Computed values

| compound | symmetry | method | result |
|---|---|---|---|
| In2Ir2Ac | I4/mmm | r2SCAN+rVV10 | D_calc 12.37 g cm⁻³; decomposition energy ΔEd (compound minus competing phases) -24 meV per atom; cohesive energy per atom 5.41 eV per atom; DOS at EF 0.71 per eV per atom |
| BaMo2P3O12 | Cc | r2SCAN+U | E_f -2.6 eV per atom |
| Ag9K3Sb4S12 | I-4 | G₀W₀@r2SCAN | calculated Eg,dir − Eg (G0W0, no excitonic effects) 0.09 eV |
| stannite Cu2ZnSiTe4 | I-42m | DFT-r2SCAN | largest principal value of the lattice thermal conductivity tensor at 300 K calculated with the r²SCAN functional 9.29 W m⁻¹ K⁻¹ |